Computed values

Formula & Space group & System & Method & Remark & Result \\
\hline
beta-Ga2O3 & C2/m & interstitial O, charge +1, spin 1/2, about C1 symmetry, nucleus: Ga with 4 O at 1.79 to 2.05 Å, 2.39 Å from the atom with the most spin & r2SCAN on HSE06 geometries & - & quadrupole coupling eQVzz/h of ⁶⁹Ga 74.5 MHz; net spin on the atom (in its Voronoi cell) -0.002 electrons \\
wurtzite GaN & P63mc & Ge_{Ga}–V_{Ga} complex, charge -1, spin 1/2, about Cs symmetry, nucleus: Ga with 4 N at 1.95 to 1.96 Å, 2.94 Å from the atom with the most spin & PBEsol on HSE06 geometries & - & quadrupole coupling eQVzz/h of ⁶⁹Ga 4.55 MHz; net spin on the atom (in its Voronoi cell) -0.001 electrons \\
monoclinic ZnGaInO4 & P2/m & point defect Li_{Zn}, Ga and Zn ordered in rows, charge 0, spin 1/2, about C1 symmetry, nucleus: Ga with 5 O at 1.87 to 2.12 Å, 1.91 Å from the atom with the most spin & DD-PBE0 on HSE06 geometries & the sign means little, as η is near 1 & quadrupole coupling eQVzz/h of ⁶⁹Ga -12.8 MHz \\